First-principles data

crystal  case  theory  remark  NQCC C_Q for Ga-71 [MHz]
InGaZnO4 in the amorphous state  Ga atom (bonded to 5 O; 3.67 Å from the defect) at an O vacancy (charge 0; the missing O was bonded to 2 Ga and 1 Zn; nearest metals Ga at 1.6 Å, Zn at 1.6 Å, Ga at 1.7 Å, Zn at 3.1 Å and In at 3.3 Å)  HSE06 on r2SCAN geometries  such values missed their lab check; a learned potential made the glass  23.6